Computed values

* molybdenum manganese arsenide MoMnAs [P4/nmm, No. 129], uniaxial [100] strain of +1.5%: EV93 magnetic moment per atom 0.00 μ_B/atom
* sodium calcium hafnium telluride Na2CaHfTe4 [P2/m, No. 10]: DFT-HSE06 unit-cell parameter a 7.612 Å, b-axis lattice constant 4.304 Å, lattice parameter c 7.860 Å, density 5.248 g/cm^3, mean nearest-neighbour distance 3.021 Å, conventional unit cell angle β 107.8 degrees
* Ag2 Cd1 Se2 Si1 Te2 [Fmm2, No. 42]: DFT-HSE06 volume 28.7 Å3/atom
* Mg-Mn-Cu-Al compound MgMnCu4Al2 [P4/mmm, No. 123]: DFT-r2SCAN (remark: not the ground state) volume 13.4 Å3/atom